## LiTiPdGa [F-43m]
DFT-PBEsol results
static permittivity: 31

## PbSnSSe [R3m], at 1.5 GPa
CAM-B3LYP results
calculated smallest direct gap: 3.010 eV

## Rb2P5N [Fmmm]
PET-OMat-S+D3(BJ) (machine-learned potential) results
remark: doubtful: the cell and its end members may not have kept one structure
energy of mixing from RbN3 and RbP3 in the I4/mcm structure: 28.48 meV/atom

## Ni3In2Sn [P6/mmm]
DFT-PBEsol results
volume: 17 Å³ per atom

## Sr8RuRh3 [Pm-3m]
MACE-MPA-0 (machine-learned potential) results
remark: without LO-TO splitting
top optical phonon: 126 cm⁻¹

## Sn4ZnPbS2Te4 [Cm]
DFT-PBEsol results
remark: doubtful
static permittivity: 58

## TaNiGe [P6_3mc]
DFT (LDA) results
density of states within about 0.2 eV of the Fermi level: 0.491 states/eV per atom

## AuGaSSe [I2_12_12_1]
DFT-r2SCAN results
density: 6.894 g/cm³
mean distance to the nearest neighbour: 2.369 Å
lattice constant a: 5.577 Å
lattice constant b: 5.900 Å
lattice constant c: 11.06 Å
mean distance from the Au site to its 4 nearest neighbours: 2.614 Å